DFT results

r2SCAN predicts that Cl solute atom at the [001] symmetric tilt Σ5 (210) grain boundary in face-centred cubic Ir (Ir-site substitution, d = 0.9 Å from the GB plane, GB area per solute 0.83 nm²) (remark: this method missed its lab check) has a ΔE_seg (bulk Ir substitutional reference, negative = exothermic segregation) of -1.86 eV.